With DFT-PBE, we obtain for triclinic Li3InAs2Mo2O14 (space group No. 2) a volume per atom of 12.5 Å^3/atom.
With DFT-PBE, we obtain for TiNi2Al3 (space group P-3m1) an enthalpy of formation of -0.31 eV per atom.
With optB88-vdW, we obtain for orthorhombic PtGe2 (space group No. 58) a density of electronic states g(E) within roughly 0.2 eV on either side of the Fermi level of 0.365 states/eV per atom.
With DFT-PBE, we obtain for tetragonal PdHgPb4 (space group No. 97) (uniaxial [001] strain of -1%) a density of electronic states g(E) within roughly 0.2 eV on either side of the Fermi level of 0.413 states/eV per atom, a strain energy of 0.377 meV/atom and a stress along the uniaxial loading direction (positive for tension) of -0.469 GPa.
With DFT-PBEsol, we obtain for orthorhombic Rb2Ag2Ti2PN3 (space group No. 42) an effective mass of electrons of 0.51 m0.
Calculations on rhombohedral CdPbSSe (space group No. 160) ((0001) plane strained biaxially by +1.6%) with CHGNet 0.3.0 (machine-learned potential) yield a volume per atom of 25.5 Å^3/atom.
Calculations on cubic Mg2Sn with DFT-PBEsol yield a frequency of the lowest Γ-point optical mode (negative values denote imaginary frequencies) of 190.4 cm⁻¹.
With LDA+U, we obtain for Ca2TiZrO6 (space group P4/mmm) an effective mass of electrons of 0.58 m0.